Q: What does PET-OMat-S (machine-learned potential) give for Be4Si4SbNAs6 (P1)?
A: The volume is 18.3 Å³ per atom.

Q: What does DFT-PBEsol give for the point defect Ta_Nb^0 (6-fold site) in ordered Ta0.5Nb0.5N (P321) (36-atom supercell, elemental reference states)?
A: The defect formation enthalpy ΔH_f is -0.05 eV.

Q: What does DFT-r2SCAN give for the point defect Co_Pt in SrPt2GaAl (I-4m2) (on 1 of 10 sublattice sites)?
A: The energy of substitution is 2.44 eV.

Q: What does DFT-HSE06 give for the point defect Va_Mg^0 in ordered Mg0.5Cd0.5O (I-42d) (32-atom simulation cell)?
A: The theoretical largest energy gap near the Fermi level is 1.107 eV, the theoretical gap between the highest occupied and lowest unoccupied levels is 1.107 eV, the total magnetization of the cell is 2 Bohr magnetons and the largest local magnetic moment (spin contribution) is 0.482 Bohr magnetons.

Q: What does PET-OMat-S (machine-learned potential) give for the (110) surface of Co4PtAl5 (P4/mmm) (5.9 Å film)?
A: The surface energy σ is 1.94 J m⁻².

Task: estimate the MS-PBEl result for the point defect S_As^0 in ordered La3AsSe0.5S1.5 (C2/m) (36-atom simulation cell).
Answer: density of electronic states g(E) within roughly 0.4 eV on either side of the Fermi level 0.474 states/eV per atom

Task: estimate the r2SCAN+D3(BJ) result for the point defect S_Br in ZrIBr2 (Cmcm) (on 1 of 16 sublattice sites).
Answer: cell length a 11.77 Å, b-axis length 7.233 Å, lattice parameter c 6.350 Å, average distance from the dopant site to its 2 nearest neighbors 2.433 Å and relative change in volume per atom -0.100 %

Q: What does PET-OMAD-S (machine-learned potential) give for Na substituting for K in KICl2 (P63/mmc) (1 in 8)?
A: The energy of substitution is 0.45 eV.

Q: What does DFT-r2SCAN give for the TaCo2Al5(100) surface (I4/mmm) (film thickness 3.9 Å)?
A: The theoretical energy gap is 0.00 eV.

Task: estimate the optPBE-vdW result for Ti2VSi2Ge (Cmmm).
Answer: density of electronic states g(E) within roughly 0.2 eV on either side of the Fermi level 0.634 states/eV per atom

Q: What does rVV10 give for a sheet of CrMn3Te8 (R-3m) (1 monolayer)?
A: The density of electronic states g(E) within roughly 0.2 eV on either side of the Fermi level is 0.319 states/eV per atom, the spin polarization near the Fermi level is 1.94 % and the largest local magnetic moment (spin contribution) is 3.026 Bohr magnetons.

Q: What does DFT-r2SCAN give for Au3Zn2Cu6 (C2/m)?
A: The volume is 13.5 Å³ per atom.

Task: estimate the DFT-HSE06 result for the Au2Cu(10-10) surface (P-62m) (film thickness 19.5 Å).
Answer: electron work function 4.78 eV

Task: estimate the DFT-PBEsol result for the TaNbPd(100) surface (P4/nmm) (film thickness 4.9 Å).
Answer: density of electronic states g(E) within roughly 0.2 eV on either side of the Fermi level 1.058 states/eV per atom

Task: estimate the r2SCAN+SOC result for the point defect Ga_i^0 in La2Au4Ga3Sb (P-4m2) (30-atom simulation cell).
Answer: density of electronic states g(E) within roughly 0.4 eV on either side of the Fermi level 0.426 states/eV per atom

Q: What does BLYP give for the point defect Fe_Ir in BaIr2In9 (P6/mmm) (on 1 of 4 sublattice sites)?
A: The density of electronic states g(E) within roughly 0.4 eV on either side of the Fermi level is 0.303 states/eV per atom.

Task: estimate the PET-OMat-S+D3(BJ) (machine-learned potential) result for ordered In0.2Ga0.8P0.8Sb0.2 (Imm2).
Answer: lowest q = 0 optical phonon frequency ν_opt (minus sign if imaginary) 47.82 cm^-1

Q: What does DFT-r2SCAN give for the point defect Mn_W in ordered W0.5Mo2.5Al (P-4m2) (on 1 of 4 sublattice sites)?
A: The cell length a is 4.930 Å, the lattice parameter c is 4.940 Å, the average distance from the dopant site to its 14 nearest neighbors is 2.847 Å and the relative change in volume per atom is -1.033 %.

Task: estimate the HSEsol result for a (010) film of thallium monofluoride (~9 Å thick, outermost Tl replaced by Cs).
Answer: theoretical energy gap 4.33 eV

Q: What does HSEsol give for the ScBiSe3(010) surface (P21/m) (film thickness 5.9 Å)?
A: The ionization energy is 5.47 eV.

Q: What does DFT-HSE06 give for Ta2Ru5Rh (Amm2)?
A: The volume is 14.3 Å³ per atom.

Q: What does DFT-r2SCAN give for the point defect Ag_Cu in quadruple perovskite SrFe4Cu3O12 (on 1 of 6 sublattice sites) (remark: doubtful)?
A: The cell length a is 7.319 Å, the average distance from the dopant site to its 4 nearest neighbors is 2.024 Å and the relative change in volume per atom is 1.618 %.

Task: estimate the PBEsol+DMFT result for a sheet of VPtS2Se2 (C2/m) (1 monolayer).
Answer: maximum long-time d-shell magnetic moment in the paramagnetic phase 0.742 Bohr magnetons, largest equal-time local magnetic moment of any d shell 1.920 Bohr magnetons and quasiparticle mass enhancement factor m*/m_b 1.775

In the lab, undoped GaN (zincblende, F-43m) shows a band gap of 3.3 eV (0 K).
Task: estimate the DFT-r2SCAN result for Cl substituting for N in zinc-blende GaN (F-43m) (1 in 16).
Answer: theoretical largest energy gap near the Fermi level 1.573 eV and theoretical gap between the highest occupied and lowest unoccupied levels 0.000 eV